Task: estimate the r2SCAN+rVV10 result for the etch step F2(g) → F (on a further Si) + F (on its neighbour Ge and a further Si), with the surface's Ge-Si parted (the first reaction of F2 near the Si-Ge back bond of (*Ge)2SiF2; once the site has reacted with 1 F2; Ge in place of two of the site's Si neighbours) on Si(100)-(2×1), with one F on each dimer atom (1.18 nm² cell) (remark: the saddle may be that of another motion).
Answer: zero-point correction to the activation barrier (from the adsorbed state) -0.01 eV and zero-point correction to the transition-state energy (relative to the separated reactants) 0.01 eV

Task: estimate the scalar-relativistic MP2 result for an isolated pair of neutral Xe atoms (lowest electronic state found, spin-unrestricted) (remark: unlike r2SCAN's).
Answer: net number of unpaired spins (0.9 Å apart) 0.00, net number of unpaired spins (1.5 Å apart) 0.00 and net number of unpaired spins (1.6 Å apart) 0.00

Q: What does PBEsol + a Boltzmann size-effect model give for calcium palladium germanide (Ca2Pd3Ge) (No. 166) (Fuchs–Sondheimer p = 0, no grain-boundary scattering, averaged over orientations) (remark: not checked against measurements; its bulk resistivity comes from a calculation that missed its lab check)?
A: The square-wire resistivity at 295 K (5 nm wide) is 58.3 μΩ cm, the square-wire resistivity at 295 K (10 nm wide) is 36.3 μΩ cm, the square-wire resistivity at 295 K (20 nm wide) is 25.0 μΩ cm and the square-wire resistivity at 295 K (50 nm wide) is 18.3 μΩ cm.

Q: What does DD-PBE0 give for N on O's site in amorphous In-Ga-Zn oxide (In:Ga:Zn = 3:1:2) (at an O site originally bonded to Zn at 1.93 Å, Zn at 1.94 Å, In at 2.05 Å) (remark: a learned potential made the glass; not checked against measurements, and a related check on crystals missed; a single hole may be bound too weakly; one site in one model)?
A: The effective correlation energy U is 0.60 eV.

Q: What does rev-vdW-DF2//r2SCAN+rVV10 give for a rearranged form of fluorinated β-Ga2O3(010), with terminal F and bridging F, after replacing 4.4 O per nm² by 2 F each (cell area 1.37 nm²) (remark: a rebuilt layer, which a real surface needn't reach)?
A: The shift of the vacuum level from the unmodified surface (against the potential deep in the slab) is 0.21 eV.

Task: estimate the r2SCAN+rVV10 result for a free-standing (011) film of 8 cation layers cut from polar orthorhombic (Pca21) Hf0.5Zr0.5O2 (polar axis c, Hf and Zr in alternate planes, in-plane lattice relaxed, with areas as cut, bare, faces named by its polarization as cut) (remark: not checked against measurements; the film left that phase as it relaxed, and what it became depends on the search).
Answer: excess energy per surface area (mean of both faces, relative to the crystal) 1.347 J/m², energy relative to the bulk monoclinic (P21/c) phase 432.7 meV per cation and vacuum level at the polarization's positive face minus that at its negative face 0.00 eV

Q: What does r²SCAN give for a Ga atom (bonded to 4 O; 3.57 Å from the defect) at an O vacancy (charge +2; the missing O was bonded to 2 In and 1 Ga; nearest metals Ga at 2.5 Å, In at 2.5 Å, In at 2.6 Å, Ga at 2.7 Å and In at 3.4 Å) in amorphous In-Ga-O with In:Ga = 1:1 (remark: such values missed their lab check; a learned potential made the glass)?
A: The quadrupole coupling C_Q of ⁷¹Ga is 26.8 MHz and the field-gradient asymmetry η is 0.34.

Task: estimate the DFT-LDA result for wurtzite AlN with Be on 12.5% of the cation sites and Sn on 12.5% of the cation sites (stress-free, one quasi-random Al36Be6Sn6N48 cell, single domain) (remark: not checked against measurements).
Answer: elastic constant C11 361 GPa, elastic constant C12 133 GPa, elastic constant C13 111 GPa, elastic constant C33 338 GPa and elastic constant C44 103 GPa

Q: What does LAK + Boltzmann transport with a constant mean free path give for the Ca-Pd-Cd compound CaPdCd2 (No. 62) (r2SCAN-relaxed structure, c < a < b) (remark: not checked against measurements)?
A: The transverse orbital magnetoresistance Δρ/ρ (averaged over three axes, with field times mean free path at 100 T nm) is 4.7 %, the transverse orbital magnetoresistance Δρ/ρ (averaged over three axes, with field times mean free path at 1000 T nm) is 87 %, the longitudinal orbital magnetoresistance Δρ/ρ (averaged over three axes, with field times mean free path at 100 T nm) is 2.3 % and the longitudinal orbital magnetoresistance Δρ/ρ (averaged over three axes, with field times mean free path at 1000 T nm) is 35 %.

Task: estimate the HSE result for Ta at the Y position in bixbyite yttrium oxide (Wyckoff position 24d, coordinated by 6 O at an average distance of 2.28 Å).
Answer: distance from the Ta atom to its nearest neighbour, O (charge -1) 1.96 Å and displacement of the Ta atom from the lattice site (charge -1) 0.61 Å

Q: What does ωB97M-V/SMD//B3LYP-D4 with 12 explicit outer waters plus a DLPNO-CCSD(T) correction found without them give for [CoCl(H2O)5]²⁺(aq) ⇌ [CoCl(OH)(H2O)4]⁺(aq) + H⁺(aq) (remark: the same calculation in ωB97M-V/SMD missed its lab check; the method's mean absolute error on like measurements is 1.9 log units; a large T1 diagnostic; a species may have a lower form)?
A: The pKa at 25 °C is 4.0.

Task: estimate the vdW-DF2 result for atomic Br adsorbed on Ru(0001), with a quarter layer of O in hcp hollows (2×2) (0.99 adsorbates per nm²) (remark: not checked against measurements).
Answer: adsorption energy (negative if bound) -2.57 eV and adsorption energy (against half a free Br2 molecule) -1.52 eV

Task: estimate the B3LYP-D4/C-PCM result for the aqueous cleavage of the Si-N bond of Si(NH2)2(OH)-N(SiH3)2 (a cluster model of silicon nitride) by water (helped by H3PO4) (3 further explicit waters, etchant at 1 mol/L, associative path) (remark: this method missed its lab check; probably overstates the barrier, as another protonated group would leave first; ωB97M-V's Si-N barriers are far below those from measured etch rates).
Answer: Gibbs energy rise at 25 °C (between the two points that set ωB97M-V's barrier) 61.9 kJ/mol

Task: estimate the HSE06 ΔSCF result for a Zn atom (bonded to 3 O at 1.98 to 2.13 Å and 1 Ga at 2.48 Å; 3.0 Å from the defect's centre; 1.3 Å into the amorphous In3GaZn2O8 from the interface) at an O vacancy with added H (charge +1; 0.4 Å into the amorphous HfO2 from the interface) in a stack of amorphous In3GaZn2O8 with an amorphous HfO2 overlayer (remark: atoms' shifts narrowly missed their lab check; one small model of the interface; atoms move off their sites; the passivant doesn't stay bonded at the defect).
Answer: core-level Zn 2p binding-energy shift (relative to the same atom without the defect) 0.41 eV

Q: What does r2SCAN+rVV10 give for the reaction Si-C + HF → Si-F + H-C of one molecule with one Si-C bond in Si40O40N18C10H14 model of amorphous SiOCN with 11 at.% hydrogen (at one 1.98 Å bond picked for a low transition state, with the attacked Si bonded to 2 O, 1 N and 1 C, and the leaving C to 2 H and 2 Si at angles of 97°, 109° and 140° to the bond) (remark: not checked against measurements; the glass is a bond-switching model)?
A: The energy of the molecule beside the bond before it reacts (relative to the free gas and the empty glass) is -0.61 eV.

Task: estimate the r2SCAN+rVV10//rev-vdW-DF2 result for breakdown of SiCl2CH2CHCH2 already adsorbed on Co/Si-terminated CoSi(100) into CH2CHCH2* and SiCl2* (remark: not checked against measurements; the slab's lower magnetic state isn't used).
Answer: reaction energy (each species adsorbed separately) 0.23 eV